First-principles data

Compound & Symmetry & Method & Remark & ΔH_f [eV atom⁻¹] \\
\hline
Sn₃SeTe₂ & No. 164 & DFT-r2SCAN & doubtful: it includes the strain energy of another functional's geometry & -0.3 \\